Formula	Space group	Functional	Remark	Result
Hf2Ti3Ir	No. 194	r²SCAN	-	occupation n_5d per Hf atom 3.1; occupied Hf 5d band center relative to the Fermi level -1.27 eV; occupation n_3d per Ti atom 2.9; occupied Ti 3d band center relative to the Fermi level -1.34 eV; occupation n_5d per Ir atom 7.9; occupied Ir 5d band center relative to the Fermi level -3.40 eV
SnWO4	No. 14	r²SCAN	-	Pugh's ratio B/G 1.97; longitudinal wave velocity 3.75 km s⁻¹; transverse sound velocity 2.06 km s⁻¹; v_m 2.30 km s⁻¹; T_Debye 280 K; lower limit of lattice thermal conductivity 0.73 W/m-K
Ba2PbUS6	C2/m	r²SCAN+rVV10	-	⟨q_Bader⟩(Ba) 1.54 e; ⟨q_Bader⟩(Pb) 1.11 e; ⟨q_Bader⟩(U) 2.17 e; ⟨q_Bader⟩(S) -1.06 e
Cs4RbCa3Br12	No. 229	r²SCAN+rVV10	-	reflectivity (450 nm) 7 %; reflectivity (550 nm) 6 %; reflectivity (633 nm) 6 %; reflectivity (650 nm) 6 %
WMo2Te2Se4	No. 156	r²SCAN+rVV10	-	occupation n_5p per Te atom 4.1; VBM-referenced center of mass of the occupied Te 5p partial DOS -3.32 eV; occupation n_4p per Se atom 4.2; VBM-referenced center of mass of the occupied Se 4p partial DOS -3.83 eV
Ba2AgAl	No. 11	r²SCAN	-	plasma frequency ω_p 1.42 eV; v_F,rms 2.52 ×10⁵ m/s; figure of merit ρ_0λ 68.3 ×10⁻¹⁶ Ω m²; lowest Drude plasma frequency 0.86 eV; maximum plasma frequency 1.98 eV; resistivity × MFP along the best axis 40.2 ×10⁻¹⁶ Ω m²
Ba4PbO5	No. 79	r²SCAN shifted to the HSE06 gap	-	direct absorption edge (α = 1 μm⁻¹) 3.85 eV; theoretical onset–gap separation (E_onset − E_gap) 0.47 eV; direct absorption edge (α = 10 μm⁻¹) 4.33 eV; direct contribution to the absorption coefficient at 589 nm 0.00 per μm; maximum theoretical PV efficiency for a 0.5-micrometer-thick absorber (direct absorption only) 0.2 %
YInGa2Cl6	No. 146	r²SCAN+rVV10	-	energy separation between the two highest valence bands 0.36 eV
CaAg5In7	No. 44	r²SCAN	-	maximum ρλ over the transport axes 18.8 ×10⁻¹⁶ Ω m²
elpasolite-type (NH4)2NaAlF6	-	r²SCAN	-	EFG V_zz (Na) 0.00 ×10²¹ V/m²; EFG V_zz (Al) 0.00 ×10²¹ V/m²; EFG V_zz (N) 0.00 ×10²¹ V/m²; EFG V_zz (H) 3.22 ×10²¹ V/m²; H-site field-gradient asymmetry parameter 0.00; unsigned quadrupole coupling constant (QCC) of H 0.223 MHz
FeRh3	No. 139	r²SCAN	-	maximum ρλ over the transport axes 22.7 ×10⁻¹⁶ Ω m²
SrMgAgAu	No. 160	r²SCAN	-	Im ε_inter at ħω = 3 eV 3.5; Im ε_inter at ħω = 5 eV 3.4
Na2LaNpS4	P2/m	r²SCAN	-	magnitude of m_s(Np) with SOC 3.52 μ_B
Y2Rh5Zn5	No. 47	r²SCAN	-	absorption cross section per unit volume of a small sphere in water from 400 to 700 nm 20 μm²/μm³; absorption cross section per unit volume of a small sphere in water from 700 to 1350 nm 4.4 μm²/μm³
Th2CH	No. 156	r²SCAN	-	occupation n_6d per Th atom 2.6; occupation n_5f per Th atom 0.5; occupied Th 5f band center relative to the Fermi level -1.99 eV; occupation n_2p per C atom 3.0; occupied C 2p band center relative to the Fermi level -2.43 eV; occupation n_1s per H atom 1.1
NbV4W5	No. 123	r²SCAN	metallic, and in good metals electrons carry most of the heat	Pugh's ratio B/G 4.09; longitudinal wave velocity 4.99 km s⁻¹; transverse sound velocity 2.14 km s⁻¹; v_m 2.42 km s⁻¹; T_Debye 293 K; lower limit of lattice thermal conductivity 0.85 W/m-K